{"compound": "CaMg2AlN3", "space_group": "P6_3/mmc", "method": "r²SCAN", "mass per unit volume [g cm⁻³]": 3.05, "E_hull (compound itself excluded from the hull) [meV atom⁻¹]": 138, "cohesive energy [eV/atom]": 4.39}